DFT results

amorphous InGaZnO_x (In/Ga/Zn molar ratio 2/1/3), hydroxyl's H at interstitial H (charge -1; with two electrons trapped on metals) by r2SCAN meta-GGA (remark: such values missed their lab check, which had only other elements; a learned potential made the glass; most sites may ionize in a larger cell; most sites include a lasting rearrangement of the glass; most sites are probably less stable than at charge +1) => arithmetic mean of the ²H C_Q magnitudes at 8 sites 0.202 MHz, ²H nuclear quadrupole coupling constant C_Q (absolute value, minimum over 8 sites) 0.090 MHz, ²H C_Q magnitude (max. of 8 sites) 0.283 MHz, 1σ scatter of absolute ²H C_Q values over 8 sites 0.081 MHz